| crystal | symmetry | theory | remark | formation energy from the elements [eV/atom] |
|---|---|---|---|---|
| Ba3As | R-3m | HSE | doubtful: it includes the strain energy of another functional's geometry | -0.75 |